Computed values

## monoclinic ordered Cd0.2Hg0.6Zn0.2Te in Cm, monoclinic, neutral tellurium vacancy (site 4 of 5), 30 atoms per supercell, pure elements as reference
HSE06 results
remark: doubtful: it includes the strain energy of another functional's geometry
defect formation energy: 2.9 eV

## tetragonal Sc3Co2Pd intermetallic in P4/mmm, tetragonal, (110)-oriented surface, t_film = 6.7 Å
r²SCAN+rVV10 results
spin polarisation of the electronic states near the Fermi level: -5.42 %
largest local magnetic moment (spin contribution): 1.438 Bohr magnetons

## orthorhombic Au6Ag5Cu intermetallic in Immm, orthorhombic, (001)-oriented surface, t_film = 6.1 Å
PET-OMAD-S (machine-learned potential) results
surface formation energy: 1.2 J m-2

## cubic Ag4TeO4S in P213, cubic, substitutional manganese on the silver site (6-fold site), 1 out of 16
HSE06 results
remark: doubtful: the moment doesn't fit the electron count, so bands are partly filled on this k-mesh
calculated width of the largest electronic gap close to EF: 1.153 eV
calculated highest occupied to lowest unoccupied eigenvalue gap: 0.000 eV
net spin magnetization integrated over the cell: 4.25 Bohr magnetons
largest local magnetic moment (spin contribution): 4.207 Bohr magnetons

## trigonal ZrNb2CN2 in P-3m1, trigonal
HSE06 results
density of states within about 0.2 eV of the Fermi energy: 0.320 states/eV per atom

## orthorhombic hafnium niobium titanium carbide (Hf4Nb2TiC7) in Imm2, orthorhombic, neutral carbon vacancy (site 6 of 7), calculated in a cell of 28 atoms
HSE06 results
density of states within about 0.4 eV of the Fermi energy: 0.194 states/eV per atom

## ZrGeO4 in I41/a, Ni substituting for Ge, 1 in 4
N12 results
remark: doubtful
ΔE_sub: 5.6 eV

## rhombohedral scandium zinc bismuth oxide (ScZn2BiO6) in R3, rhombohedral, substitutional copper on the zinc site (site 2 of 2), 1 out of 8
vdW-DF-cx results
remark: doubtful: it includes the strain energy of another functional's geometry
ΔE_sub: 2.6 eV

## tetragonal ordered Hf4.5Ti0.5In in P4/mmm, tetragonal, neutral hydrogen interstitial, 24 atoms per supercell, pure elements as reference
SevenNet-l3i5 (machine-learned potential) results
defect formation energy: -0.8 eV

## orthorhombic palladium copper germanide (Pd8CuGe2) in Immm, orthorhombic
PET-OMat-S (machine-learned potential) results
remark: without LO-TO splitting
maximum zone-center phonon frequency (no LO-TO splitting): 207 cm-1

## tetragonal lanthanum rhodium silver arsenide (La2Rh4AgAs3) in P-4m2, tetragonal, neutral silver-on-lanthanum antisite defect, calculated in a cell of 30 atoms
SCAN+rVV10 results
density of states within about 0.4 eV of the Fermi energy: 0.494 states/eV per atom

## orthorhombic strontium copper indium sulfide (SrCuInS3) in Cmcm, orthorhombic
r²SCAN results
formation energy per atom: -1.2 eV/atom

## trigonal SnGe2STe2 in P3m1, trigonal, neutral sulfur vacancy, 24 atoms per supercell, pure elements as reference
r²SCAN results
defect formation energy: 2.4 eV

## YCu3P2 in P-1, neutral Cu interstitial, 24-atom cell, from the pure elements
optPBE-vdW results
remark: doubtful: it includes the strain energy of another functional's geometry
defect formation energy: 2.7 eV

## trigonal yttrium scandium aluminum nitride (YScAlN3) in P3m1, trigonal, substitutional zinc on the aluminum site (site 1 of 2), 1 out of 8
PBEsol results
remark: doubtful: the moment doesn't fit the electron count, so bands are partly filled on this k-mesh
calculated highest occupied to lowest unoccupied eigenvalue gap: 0.000 eV

## orthorhombic TcF2Cl2 in Cmmm, orthorhombic, neutral chlorine vacancy, calculated in a cell of 30 atoms
r²SCAN+SOC results
density of states within about 0.4 eV of the Fermi energy: 0.745 states/eV per atom